Calculated properties

According to r2SCAN, GeNb(PO4)3 (space group R3c) has a largest electronic linear electro-optic coefficient r^el of 1.32 pm/V.
According to r2SCAN, MgWO4 (space group Pbcn) has a total (electronic + ionic) dielectric constant of 14.2. Measurements on MgWO4 (P2/c) find a static permittivity of 18 (298 K, eps22 component, 5-500 kHz).